Ni<sub>5</sub>AlSe<sub>2</sub> (space group I4/mmm, #139), biaxial ε<sub>∥</sub> = +0.75%, (001) plane by rev-vdW-DF2 -> calculated bandgap energy 0.00 eV
BaSn<sub>2</sub>Te<sub>3</sub> (space group P-3m1, #164), [0001] axis strained uniaxially by +1.2% by GGA-PBEsol -> strain-induced change in total energy 0.573 meV atom⁻¹, applied uniaxial stress (σ > 0 for tension) 0.472 GPa
BiO2 (space group I41/amd) by r²SCAN -> density of states N(E) averaged over approximately E<sub>F</sub> ± 0.2 eV 0.240 states/eV per atom, G<sub>VRH</sub> 18.24 GPa, E<sub>Hill</sub> 51.95 GPa, energy relative to the C2/c phase 116.2 meV atom⁻¹, ν<sub>VRH</sub> 0.424
VMo<sub>2</sub>NbO<sub>8</sub> (space group P2/m, #10), biaxial ε<sub>∥</sub> = -0.5%, (100) plane by GGA-PBEsol -> density of states N(E) averaged over approximately E<sub>F</sub> ± 0.4 eV 0.550 states/eV per atom, strain-induced change in total energy 0.582 meV atom⁻¹, mean in-plane stress σ<sub>∥</sub> (positive = tensile) -1.498 GPa
TaMn<sub>4</sub>Al<sub>3</sub> (space group P4/mmm, #123) by WC -> net magnetization 0.71 Bohr magnetons per atom
LiCuIn<sub>2</sub>Se<sub>2</sub>S<sub>2</sub> (space group C2, #5) by r²SCAN -> calculated bandgap energy 0.99 eV
Pt<sub>7</sub>Cu (space group Fm-3m, #225), [111] axis strained uniaxially by -2% by r²SCAN -> density of states N(E) averaged over approximately E<sub>F</sub> ± 0.2 eV 1.166 states/eV per atom, strain-induced change in total energy 4.790 meV atom⁻¹, applied uniaxial stress (σ > 0 for tension) -5.239 GPa
SrZrTeO<sub>6</sub> (space group P312, #149) by MACE-MPA-0 (machine-learned potential) (remark: without LO-TO splitting) -> maximum zone-center phonon frequency (no LO-TO splitting) 654 cm-1